compound & space group & system & functional & result \\
\hline
Hf2Co12P7 & P-6 & - & r²SCAN & volume 11.3 A^3/atom \\
tetragonal Li2SrCl4 (lithium strontium chloride) & I-42d & - & HSE & theoretical band gap 6.86 eV \\
orthorhombic BaTeS3 & Pnma & - & r²SCAN+rVV10 & formation energy from the elements -1.09 eV atom⁻¹ \\
monoclinic VTcOF5·4H2O & P21 & - & r²SCAN+U+rVV10 & shear modulus of elasticity 30 GPa; modulus of elasticity in tension 73 GPa \\
triclinic Sr3Ga2O6 (strontium gallium oxide) & P-1 & - & HSE & Heyd–Scuseria–Ernzerhof (HSE06) bulk modulus B 30 GPa; elastic shear modulus μ at the HSE06 level 29 GPa; E (HSE06) 65 GPa \\
monoclinic V-Mo-Cr compound V8MoCr2 & C2/m & - & r²SCAN+DMFT at 600 K with a fixed double counting, paramagnetic & theoretical paramagnetic-phase band gap from dynamical mean-field theory 0.0 eV; DMFT mass enhancement 1.30; Sommerfeld coefficient γ per formula unit from DMFT 44.0 mJ/(mol K²); maximum instantaneous local moment along a single axis (DMFT) 1.92 Bohr magnetons; maximum persistent local magnetic moment along one axis in the paramagnetic state (DMFT) 0.20 Bohr magnetons \\
Ca5P8 & C2/m & (131) surface & r²SCAN & surface energy per unit area 0.64 J m⁻² \\
V3O6(AsO4) & P-4 & - & r²SCAN+U & theoretical band gap 2.33 eV \\
NaCl-type GaN & - & - & r²SCAN & net magnetic moment μ 0.00 μ_B/atom \\
hexagonal Zr2AlN (zirconium aluminum nitride) & P63/mmc & - & r²SCAN & ε at σ_max in tension 24 %; ideal tensile strength along the c axis 27.05 GPa \\
rhombohedral Li2FeTi3O8 (lithium iron titanium oxide) & R3m & (0001) slab & r²SCAN & surface energy per unit area 0.54 J m⁻² \\
tetragonal Mn-Al compound MnAl4 & I4/m & - & r²SCAN & net magnetic moment μ 0.00 μ_B/atom \\